DFT results

Ga$_{2}$SbS$_{4}$ in #87 by optB86b-vdW (remark: doubtful: it includes the strain energy of another functional's geometry) → formation energy -0.54 eV/atom
Zn$_{3}$Mg$_{3}$S$_{2}$Se$_{2}$Te$_{2}$ in #1 by DFT (r2SCAN) → formation energy -1.04 eV/atom
W5MoSi2 in P-4m2 by hybrid DFT (HSE06) (remark: doubtful: it includes the strain energy of another functional's geometry) → formation energy -0.09 eV/atom
PbGe$_{2}$ in #141 by PET-MAD-S 1.6 (machine-learned potential) → formation energy 0.18 eV/atom
Nb$_{2}$BaO$_{6}$ in #12 by DFT-PBEsol → formation energy -2.90 eV/atom
ordered Mg$_{0.5}$Zn$_{0.5}$Se$_{0.25}$Te$_{0.75}$ in #8 by hybrid DFT (HSE06) (remark: doubtful: it includes the strain energy of another functional's geometry) → formation energy -0.88 eV/atom
NiIrCa$_{2}$ in #160 by r²SCAN+rVV10 → formation energy -0.21 eV/atom
ordered Al$_{0.75}$In$_{0.25}$P$_{0.5}$As$_{0.5}$ in #25 by SCAN (remark: doubtful: it includes the strain energy of another functional's geometry) → formation energy -0.58 eV/atom
Cd$_{4}$RbP$_{2}$As in #166 by DFT-PBEsol → formation energy -0.20 eV/atom
Ga$_{2}$AlPt$_{9}$ in #164 by hybrid DFT (HSE06) → formation energy -0.67 eV/atom
ZnIn3BiTe4 in P1 by r²SCAN+D3(BJ) → formation energy -0.38 eV/atom
V$_{2}$HfTa$_{3}$C$_{6}$ in #99 by hybrid DFT (HSE06) → formation energy -0.66 eV/atom
Sc2ZrZnN in P4/mmm by DFT (r2SCAN) → formation energy -1.06 eV/atom
GaInNAs in Pmn21 by WC → formation energy -0.22 eV/atom
Zn$_{2}$CdBe$_{2}$S$_{5}$ in #160 by SevenNet-l3i5 (machine-learned potential) → formation energy -0.80 eV/atom
CaCu2O3 in Cmmm by r²SCAN-L → formation energy -1.52 eV/atom